Crystal	System	Method	Remark	¹⁷O NMR quadrupolar coupling parameter C_Q [MHz]	Electric-field-gradient (EFG) asymmetry η
a-InGaZnO4 at a low density of 5.24 g/cm³	O atom (bonded to 1 Ga and 2 Zn; 2.87 Å from the defect) at interstitial H (charge -1; as H on metal; nearest metals Zn at 1.6 Å, Zn at 1.8 Å, Zn at 3.3 Å, Ga at 3.4 Å and Ga at 3.7 Å)	r2SCAN	such values missed their lab check; a learned potential made the glass; usually not the lowest form at this charge	4.50	0.24